{"formula": "Nb8RuAl3C4 (niobium ruthenium aluminum carbide)", "sg": "Imm2", "case": "Ru_i^0 defect, 32-atom supercell", "xc": "r²SCAN", "largest shift of a host atom [Å]": 1.723}
{"formula": "GaAl5N4P2", "sg": "Cm", "case": "neutral Al vacancy (site 3 of 5), 24-atom cell", "xc": "r²SCAN", "largest shift of a host atom [Å]": 0.664}